First-principles data

## α-quartz silicon(IV) oxide, nearest-neighbor Al_{Si}–Ga_{Si} pair, charge -1, spin 1/2, about C1 symmetry, nucleus: Al with 4 O at 1.70 to 1.82 Å, part of the defect, 1.82 Å from the atom with the most spin
PBEsol on HSE06 geometries results
quadrupole coupling eQVzz/h of ²⁷Al: 10.2 MHz
net spin on the atom (in its Voronoi cell): -0.008 electrons

## ferroelectric orthorhombic hafnium dioxide, nearest-neighbor Al_{Hf}–Vac_{O} pair, charge +2, spin 1/2, on the O site with 4 Hf at a mean 2.18 Å, about C1 symmetry, nucleus: Hf with 7 O at 2.05 to 2.28 Å, 3.7 Å from the atom with the most spin
DD-PBE0 on HSE06 geometries results
remark: the electron may be partly the host's own
net spin on the atom (in its Voronoi cell): -0.001 electrons